DFT results

[r2SCAN-D4//ωB97X-D3(BJ)] gaseous TiCp2Cl2, name: dichlorobis(cyclopentadienyl)titanium (remark: not checked against measurements): vertical ionization energy = 8.00 eV, adiabatic ionization energy = 7.82 eV, vertical electron affinity = 1.22 eV, adiabatic electron affinity = 1.68 eV, anion vertical detachment energy = 1.79 eV
[B2GP-PLYP-D3(BJ)//ωB97X-D3(BJ)] gaseous SiHFI, name: fluoroiodosilyl radical (remark: not checked against measurements): vertical ionization energy = 8.69 eV, vertical electron affinity = 1.42 eV, adiabatic electron affinity = 2.28 eV, anion vertical detachment energy = 2.89 eV
[B2GP-PLYP-D3(BJ)//ωB97X-D3(BJ)] gaseous ZnEt(OH), name: ethyl(hydroxo)zinc (remark: not checked against measurements): vertical ionization energy = 9.99 eV, adiabatic ionization energy = 9.33 eV
[B2GP-PLYP-D3(BJ)//ωB97X-D3(BJ)] gaseous Hf(OtBu)3, name: tris(tert-butoxo)hafnium (remark: not checked against measurements): vertical ionization energy = 5.84 eV, adiabatic ionization energy = 5.54 eV, vertical electron affinity = 0.33 eV, adiabatic electron affinity = 0.39 eV, anion vertical detachment energy = 0.45 eV
[PBE0-D3(BJ)//ωB97X-D3(BJ)] gaseous PtF3, name: platinum trifluoride (remark: not checked against measurements): vertical ionization energy = 11.79 eV, vertical electron affinity = 3.39 eV, adiabatic electron affinity = 3.67 eV, anion vertical detachment energy = 4.03 eV
[PBE0-D3(BJ)//ωB97X-D3(BJ)] gaseous Mo(NtBu)2(NMe2), name: bis(tert-butylimido)(dimethylamido)molybdenum (remark: not checked against measurements): vertical ionization energy = 6.76 eV, adiabatic ionization energy = 6.28 eV, vertical electron affinity = 0.76 eV, adiabatic electron affinity = 0.99 eV, anion vertical detachment energy = 0.98 eV
[ωB97M-V//ωB97X-D3(BJ)] gaseous GaI3, name: gallium triiodide: vertical ionization energy = 9.67 eV
[r2SCAN-D4//ωB97X-D3(BJ)] gaseous AlCl3(PMe3), name: trichloro(trimethylphosphine)aluminium (remark: not checked against measurements): vertical ionization energy = 9.45 eV, adiabatic ionization energy = 8.86 eV
[ωB97M-V//ωB97X-D3(BJ)] gaseous Al(OMe)2, name: dimethoxoaluminium (remark: not checked against measurements): vertical ionization energy = 7.96 eV, adiabatic ionization energy = 6.71 eV, vertical electron affinity = 1.15 eV, adiabatic electron affinity = 1.59 eV, anion vertical detachment energy = 1.93 eV
[PBE0-D3(BJ)//ωB97X-D3(BJ)] gaseous InCl3(OMe2), name: trichloro(dimethyl ether)indium (remark: not checked against measurements): vertical ionization energy = 10.63 eV, adiabatic ionization energy = 9.93 eV, vertical electron affinity = 0.29 eV, adiabatic electron affinity = 1.58 eV, anion vertical detachment energy = 2.71 eV
[PBE0-D3(BJ)//ωB97X-D3(BJ)] gaseous SiCl(NMe2)3, name: chlorotris(dimethylamino)silane (remark: not checked against measurements): vertical ionization energy = 7.88 eV, adiabatic ionization energy = 7.32 eV
[ωB97M-V//ωB97X-D3(BJ)] gaseous c-C4F7, name: heptafluorocyclobutyl radical (remark: not checked against measurements): vertical ionization energy = 10.64 eV, vertical electron affinity = 2.23 eV, anion vertical detachment energy = 3.85 eV
[ωB97M-V//ωB97X-D3(BJ)] gaseous Zr(OMe)4, name: tetramethoxozirconium (remark: not checked against measurements): vertical ionization energy = 9.69 eV, adiabatic ionization energy = 9.00 eV
[r2SCAN-D4//ωB97X-D3(BJ)] gaseous WCpH, name: (cyclopentadienyl)hydridotungsten (remark: not checked against measurements): vertical ionization energy = 6.43 eV, adiabatic ionization energy = 6.27 eV, vertical electron affinity = 0.69 eV, adiabatic electron affinity = 0.74 eV, anion vertical detachment energy = 0.72 eV
[PBE0-D3(BJ)//ωB97X-D3(BJ)] gaseous BH2(NEtMe), name: (ethylmethylamino)borane: vertical ionization energy = 9.35 eV
[ωB97M-V//ωB97X-D3(BJ)] gaseous ZnMe(SMe), name: (methanethiolato)(methyl)zinc (remark: not checked against measurements): vertical ionization energy = 8.70 eV, adiabatic ionization energy = 8.54 eV
[ωB97M-V//ωB97X-D3(BJ)] gaseous IrCl3, name: iridium trichloride (remark: not checked against measurements): vertical ionization energy = 9.90 eV, vertical electron affinity = 3.29 eV
[r2SCAN-D4//ωB97X-D3(BJ)] gaseous RuF, name: ruthenium monofluoride (remark: not checked against measurements; includes a large, rough spin-orbit shift): vertical ionization energy = 8.27 eV, adiabatic ionization energy = 8.16 eV, adiabatic electron affinity = 1.45 eV
[r2SCAN-D4//ωB97X-D3(BJ)] gaseous SnMe2F, name: fluorodimethyltin (remark: not checked against measurements): vertical ionization energy = 8.05 eV, adiabatic ionization energy = 7.14 eV, vertical electron affinity = 1.36 eV, adiabatic electron affinity = 2.02 eV, anion vertical detachment energy = 2.34 eV
[B2GP-PLYP-D3(BJ)//ωB97X-D3(BJ)] gaseous Nb(O)Me2, name: dimethyloxoniobium (remark: not checked against measurements): vertical ionization energy = 7.47 eV, adiabatic ionization energy = 7.24 eV, vertical electron affinity = 0.77 eV
[ωB97M-V//ωB97X-D3(BJ)] gaseous HfF(NH2), name: amidofluorohafnium (remark: not checked against measurements; the spin-orbit correction may lower a closed shell slightly too much): vertical ionization energy = 7.28 eV, adiabatic ionization energy = 7.00 eV, vertical electron affinity = 0.24 eV, adiabatic electron affinity = 0.35 eV
[r2SCAN-D4//ωB97X-D3(BJ)] gaseous c-Si5H10, name: cyclopentasilane (remark: this method's mean absolute error is over its lab check's limit): vertical ionization energy = 9.09 eV, adiabatic electron affinity = 0.52 eV
[PBE0-D3(BJ)//ωB97X-D3(BJ)] gaseous MoCpF, name: (cyclopentadienyl)fluoromolybdenum (remark: not checked against measurements): vertical ionization energy = 6.71 eV, adiabatic ionization energy = 6.58 eV, vertical electron affinity = 0.34 eV, adiabatic electron affinity = 0.39 eV, anion vertical detachment energy = 0.40 eV
[PBE0-D3(BJ)//ωB97X-D3(BJ)] gaseous RhHCl2, name: dichlorohydridorhodium (remark: not checked against measurements; a ground state's spin is unsure): vertical ionization energy = 9.82 eV, adiabatic ionization energy (the cation is rearranged) = 8.87 eV, vertical electron affinity = 3.22 eV, adiabatic electron affinity = 3.34 eV
[r2SCAN-D4//ωB97X-D3(BJ)] gaseous SnI2, name: tin diiodide (remark: not checked against measurements): vertical ionization energy = 8.68 eV, adiabatic ionization energy (the cation is rearranged) = 8.65 eV, adiabatic electron affinity = 1.95 eV
[ωB97M-V//ωB97X-D3(BJ)] gaseous Pd(allyl)(OH), name: (allyl)(hydroxo)palladium (remark: not checked against measurements): vertical ionization energy = 8.43 eV, adiabatic ionization energy = 8.23 eV, vertical electron affinity = 0.46 eV, adiabatic electron affinity = 1.04 eV, anion vertical detachment energy = 1.39 eV
[ωB97M-V//ωB97X-D3(BJ)] gaseous Co(acac)2, name: bis(acetylacetonato)cobalt (remark: not checked against measurements; spin-contaminated): vertical ionization energy = 8.32 eV
[ωB97M-V//ωB97X-D3(BJ)] gaseous CH3CO, name: acetyl radical (remark: not checked against measurements): vertical ionization energy = 8.42 eV, anion vertical detachment energy = 0.68 eV
[ωB97M-V//ωB97X-D3(BJ)] gaseous TiCl3(OH), name: trichloro(hydroxo)titanium (remark: not checked against measurements): vertical ionization energy = 11.54 eV, adiabatic ionization energy = 10.94 eV, vertical electron affinity = 1.89 eV, adiabatic electron affinity = 2.57 eV, anion vertical detachment energy = 3.15 eV
[B2GP-PLYP-D3(BJ)//ωB97X-D3(BJ)] gaseous BCl(NMe3), name: chloro(trimethylamine)boron (remark: not checked against measurements): vertical ionization energy = 6.59 eV, adiabatic ionization energy = 5.83 eV
[B2GP-PLYP-D3(BJ)//ωB97X-D3(BJ)] gaseous SiF3(NH2), name: aminotrifluorosilane (remark: not checked against measurements): vertical ionization energy = 11.43 eV, adiabatic ionization energy = 10.62 eV
[B2GP-PLYP-D3(BJ)//ωB97X-D3(BJ)] gaseous GaF2Br, name: bromodifluorogallium: vertical ionization energy = 11.87 eV